First-principles data

Compound & Symmetry & Functional & Mixing energy relative to Bi2O2Se and Y2O2Se in the I4/mmm structure [meV atom⁻¹] \\
\hline
orthorhombic Bi3YO4Se2 & Amm2, no. 38 & HSE06 & 0.314 \\